We ran r²SCAN on an In atom (bonded to 5 O and 1 H; to 5 O without the defect; 2.06 Å from the defect) at interstitial H (charge -1; as H on metal; nearest metals In at 1.8 Å, In at 2.1 Å, Zn at 2.9 Å, In at 3.4 Å and In at 3.5 Å) in a-InGaZnO4 at a low density of 5.53 g/cm³ (remark: such values missed their lab check, which had only other elements; a learned potential made the glass; usually not the lowest form at this charge) and found that its ¹¹⁵In NMR quadrupolar coupling parameter C_Q is -161 MHz and its quadrupolar asymmetry parameter η_Q is 0.73.